DFT results

## Ru2Ge3 [P-4c2], interstitial Cl
r2SCAN meta-GGA results
remark: may include the filling of a band, for that concentration alone, with the framework broken
binding energy of a single interstitial Cl atom: -4.19 eV